Computed values

Compound; System; Theory; ¹⁴N isotropic hyperfine coupling constant [MHz]; Axial part b of the ¹⁴N hyperfine interaction (A∥ = a_iso + 2b) [MHz]; e²Qq/h (¹⁴N) [MHz]; Voronoi spin population of the atom [electrons]
2H-aluminum nitride; Al-site Pt, charge 0, spin 3/2, about C3v symmetry, nucleus: N with 4 Al at 1.88 to 1.90 Å, 4.8 Å from the atom with the most spin, mean of 9 alike; PBEsol on HSE06 geometries; 0.77; 0.31; -0.12; 0.015